First-principles data

rev-vdW-DF2 + harmonic transition-state theory predicts that H migration toward the Si/Ti-terminated (210) face of TiSi from just beneath it (axes b < c < a, 1.0 H atoms/nm², from its most stable site up to 2.15 Å deep to that on the surface, no tunneling) (remark: not checked against measurements) has a log10 k (k in s⁻¹) at 200 °C of 8.7, a log10 k (k in s⁻¹) at 300 °C of 9.5 and a log10 k (k in s⁻¹) at 400 °C of 10.0.

PBEsol on HSE06 geometries gives the Ta_Hf–Sn_Hf center in monoclinic HfO2 (charge 0, spin 1/2, about C1 symmetry, nucleus: Ta with 7 O at 1.92 to 2.21 Å, part of the defect, 3.45 Å from the atom with the most spin) (remark: transition-metal guests' couplings missed their lab check; this charge is never the stable one; the orbital term is left out, and may be large; the isotropic part lacks core polarization) a dipolar hyperfine coupling constant of ¹⁸¹Ta (T in A∥ = a_iso + 2T) of 11.6 MHz.

r2SCAN on r2SCAN+rVV10 geometries gives a Cl atom (bonded to Mo, and to Ta of the surface; Cl-Mo 2.52 Å, Cl-surface Ta 2.46 Å; one of 2 alike) of intact adsorbed MoCl5 on clean cubic TaN(100) in a distorted geometry (adsorption density 0.65 nm⁻²) (remark: the thin slab distorts; the surface is metastable, as it has a lower form; may be in another magnetic state) a net Bader charge of the chlorine atom in the ground state of -0.60 e, a QTAIM charge of Cl in the presence of the core hole, including the hole's charge of -0.01 e and a core-hole-induced increase in the adsorbate's Bader electron count (overestimates CT) of 0.63.

PBEsol predicts that the band of the antisymmetric C-H stretch of CH3 bonded to N (the 2nd highest in wavenumber of 3 such; 4 modes per cell) at the reacting site after the step N-H* + Hf(NMe2)4 → N-Hf(NMe2)3* + HNMe2 on a-Si3N4 surface model with NH2 and NH terminations (areal densities of 4.3 and 4.3 nm⁻², respectively) (cell area 1.2 nm²) (remark: such values missed their lab check in r2SCAN+rVV10; one small patch, and a learned potential made the glass; the product may have lower forms) has an intensity-weighted ⟨ν̃_harm⟩ of 2968 cm⁻¹.

ωB97X-D3(BJ) gives the reaction of SiCl(CH3)2(OCH3) with CH3OH to form SiCl(CH3)(OCH3)2 and CH4 in the gas phase a singlet TS entropy relative to isolated reactants (T = 298 K, p = 1 bar) of -182.5 J/(mol K) and a ZPVE term in the enthalpy barrier for the singlet channel with respect to infinitely separated reactants of -2.8 kJ mol⁻¹.

r2SCAN gives Si at the Σ19 (116)[1-10] STGB in bcc W (solute concentration at the boundary of 1 atom/0.62 nm²) (remark: only its sign was checked against measurements) a Rice-Wang ΔW_sep per solute, most favorable free-surface site on either side of the fracture (< 0 embrittling) of -0.58 eV and an areal change in separation energy caused by the solute, for the most favorable site on either fracture surface of -0.15 J m-2.

PBEsol on HSE06 geometries predicts that the Mn_Ti defect in rutile TiO2 (charge 0, spin 3/2, about D2h symmetry, nucleus: Mn with 6 O at 1.90 to 1.93 Å, part of the defect and with the most spin) (remark: transition-metal guests' couplings missed their lab check; the orbital term is left out, and may be large) has an isotropic hyperfine constant a of ⁵⁵Mn of -118 MHz and a ⁵⁵Mn dipolar HFC constant (A∥ − A_iso)/2 of 2.43 MHz.

DD-PBE0 on HSE06 geometries gives the H_i–v_In center in zinc-blende InP (F-43m, #216) (charge -1, spin 1/2, about Cs symmetry, nucleus: P with 4 In at 2.56 to 2.57 Å, 4.05 Å from the atom with the most spin) (remark: the isotropic part lacks core polarization) an isotropic component of the phosphorus-31 hyperfine tensor of 25.0 MHz and a ³¹P anisotropic hyperfine coupling constant b (A∥ = a + 2b) of 16.2 MHz.